| crystal | functional | remark | result |
|---|---|---|---|
| melt-quenched amorphous Si₀.₇Y₀.₂₄Al₀.₀₆O₀.₇₄N₀.₇₄ | r2SCAN+rVV10 | a learned potential made the glass | phonon heat capacity Cv(500 K) in the harmonic approximation 0.769 J/g·K; phonon heat capacity Cv(600 K) in the harmonic approximation 0.816 J/g·K |
| melt-quenched amorphous ZrO₂-HfO₂ (molar ratio 53:47) | r2SCAN+rVV10 | a learned potential made the glass | phonon heat capacity Cv(100 K) in the harmonic approximation 0.138 J/g·K; phonon heat capacity Cv(150 K) in the harmonic approximation 0.212 J/g·K; phonon heat capacity Cv(200 K) in the harmonic approximation 0.271 J/g·K; phonon heat capacity Cv(250 K) in the harmonic approximation 0.314 J/g·K; phonon heat capacity Cv(300 K) in the harmonic approximation 0.345 J/g·K; phonon heat capacity Cv(400 K) in the harmonic approximation 0.385 J/g·K |
| melt-quenched amorphous Ni₅₅Al₁₄B₁₁N₂₀ (at.%) | r2SCAN | a learned potential made the glass | phonon heat capacity Cv(100 K) in the harmonic approximation 0.247 J/g·K; phonon heat capacity Cv(150 K) in the harmonic approximation 0.351 J/g·K; phonon heat capacity Cv(200 K) in the harmonic approximation 0.421 J/g·K; phonon heat capacity Cv(250 K) in the harmonic approximation 0.468 J/g·K; phonon heat capacity Cv(300 K) in the harmonic approximation 0.502 J/g·K; phonon heat capacity Cv(400 K) in the harmonic approximation 0.543 J/g·K |
| melt-quenched amorphous In₁₄Ge₂₉Te₁₇Se₄₀ (at.%) | r2SCAN+rVV10 | a learned potential made the glass | phonon heat capacity Cv(500 K) in the harmonic approximation 0.272 J/g·K; phonon heat capacity Cv(600 K) in the harmonic approximation 0.273 J/g·K |
| melt-quenched amorphous Te₆₀Se₃₀Ge₁₀ | r2SCAN+rVV10 | a learned potential made the glass | phonon heat capacity Cv(100 K) in the harmonic approximation 0.183 J/g·K; phonon heat capacity Cv(150 K) in the harmonic approximation 0.206 J/g·K; phonon heat capacity Cv(200 K) in the harmonic approximation 0.216 J/g·K; phonon heat capacity Cv(250 K) in the harmonic approximation 0.221 J/g·K; phonon heat capacity Cv(300 K) in the harmonic approximation 0.224 J/g·K; phonon heat capacity Cv(400 K) in the harmonic approximation 0.228 J/g·K |
| a-Zr₃₀Cu₂₀Ni₂₀Nb₁₅Ti₁₅ (at.%) | r2SCAN | a learned potential made the glass | phonon heat capacity Cv(500 K) in the harmonic approximation 0.335 J/g·K; phonon heat capacity Cv(600 K) in the harmonic approximation 0.337 J/g·K |
| melt-quenched amorphous Ge₄₃As₁₇Se₄₀ (at.%) | r2SCAN+rVV10 | a learned potential made the glass | phonon heat capacity Cv(500 K) in the harmonic approximation 0.324 J/g·K; phonon heat capacity Cv(600 K) in the harmonic approximation 0.325 J/g·K |
| amorphous Hf65Zr35 oxynitride with 39% N | r2SCAN+rVV10 | a learned potential made the glass | phonon heat capacity Cv(100 K) in the harmonic approximation 0.123 J/g·K; phonon heat capacity Cv(150 K) in the harmonic approximation 0.182 J/g·K; phonon heat capacity Cv(200 K) in the harmonic approximation 0.229 J/g·K; phonon heat capacity Cv(250 K) in the harmonic approximation 0.265 J/g·K; phonon heat capacity Cv(300 K) in the harmonic approximation 0.291 J/g·K; phonon heat capacity Cv(400 K) in the harmonic approximation 0.324 J/g·K |
| amorphous Zn47Sn37Ga16 oxide | r2SCAN+rVV10 | a learned potential made the glass | phonon heat capacity Cv(100 K) in the harmonic approximation 0.193 J/g·K; phonon heat capacity Cv(150 K) in the harmonic approximation 0.280 J/g·K; phonon heat capacity Cv(200 K) in the harmonic approximation 0.347 J/g·K; phonon heat capacity Cv(250 K) in the harmonic approximation 0.397 J/g·K; phonon heat capacity Cv(300 K) in the harmonic approximation 0.433 J/g·K; phonon heat capacity Cv(400 K) in the harmonic approximation 0.479 J/g·K |
| amorphous Nb71La29 oxide | r2SCAN+rVV10 | a learned potential made the glass | phonon heat capacity Cv(100 K) in the harmonic approximation 0.189 J/g·K; phonon heat capacity Cv(150 K) in the harmonic approximation 0.277 J/g·K; phonon heat capacity Cv(200 K) in the harmonic approximation 0.343 J/g·K; phonon heat capacity Cv(250 K) in the harmonic approximation 0.392 J/g·K; phonon heat capacity Cv(300 K) in the harmonic approximation 0.429 J/g·K; phonon heat capacity Cv(400 K) in the harmonic approximation 0.476 J/g·K |
| melt-quenched amorphous (ZrO₂)₀.₇₂₆(Ta₂O₅)₀.₁₇₂(Al₂O₃)₀.₁₀₂ | r2SCAN+rVV10 | a learned potential made the glass | phonon heat capacity Cv(100 K) in the harmonic approximation 0.156 J/g·K; phonon heat capacity Cv(150 K) in the harmonic approximation 0.244 J/g·K; phonon heat capacity Cv(200 K) in the harmonic approximation 0.314 J/g·K; phonon heat capacity Cv(250 K) in the harmonic approximation 0.367 J/g·K; phonon heat capacity Cv(300 K) in the harmonic approximation 0.406 J/g·K; phonon heat capacity Cv(400 K) in the harmonic approximation 0.457 J/g·K |
| melt-quenched amorphous B₂₆C₄₈N₂₆ (at.%, density 2.574 g/cm³) | r2SCAN+rVV10 | a learned potential made the glass | phonon heat capacity Cv(500 K) in the harmonic approximation 1.29 J/g·K; phonon heat capacity Cv(600 K) in the harmonic approximation 1.45 J/g·K |
| melt-quenched amorphous Ge₁₃Sb₈Te₇₉ (at.%) | r2SCAN+rVV10 | a learned potential made the glass | phonon heat capacity Cv(100 K) in the harmonic approximation 0.173 J/g·K; phonon heat capacity Cv(150 K) in the harmonic approximation 0.190 J/g·K; phonon heat capacity Cv(200 K) in the harmonic approximation 0.197 J/g·K; phonon heat capacity Cv(250 K) in the harmonic approximation 0.201 J/g·K; phonon heat capacity Cv(300 K) in the harmonic approximation 0.203 J/g·K; phonon heat capacity Cv(400 K) in the harmonic approximation 0.205 J/g·K |
| melt-quenched amorphous (TiO₂)₀.₇₇₂(Ta₂O₅)₀.₀₈₇(ZrO₂)₀.₁₄₁ | r2SCAN+rVV10 | a learned potential made the glass | phonon heat capacity Cv(100 K) in the harmonic approximation 0.192 J/g·K; phonon heat capacity Cv(150 K) in the harmonic approximation 0.307 J/g·K; phonon heat capacity Cv(200 K) in the harmonic approximation 0.398 J/g·K; phonon heat capacity Cv(250 K) in the harmonic approximation 0.467 J/g·K; phonon heat capacity Cv(300 K) in the harmonic approximation 0.518 J/g·K; phonon heat capacity Cv(400 K) in the harmonic approximation 0.585 J/g·K |
| melt-quenched amorphous (Al₂O₃)₀.₅₁(Ta₂O₅)₀.₄₉ | r2SCAN+rVV10 | a learned potential made the glass | phonon heat capacity Cv(100 K) in the harmonic approximation 0.145 J/g·K; phonon heat capacity Cv(150 K) in the harmonic approximation 0.225 J/g·K; phonon heat capacity Cv(200 K) in the harmonic approximation 0.292 J/g·K; phonon heat capacity Cv(250 K) in the harmonic approximation 0.345 J/g·K; phonon heat capacity Cv(300 K) in the harmonic approximation 0.386 J/g·K; phonon heat capacity Cv(400 K) in the harmonic approximation 0.442 J/g·K |
| a-Ga₇₅Co₂₅ | r2SCAN | a learned potential made the glass | phonon heat capacity Cv(500 K) in the harmonic approximation 0.365 J/g·K; phonon heat capacity Cv(600 K) in the harmonic approximation 0.367 J/g·K |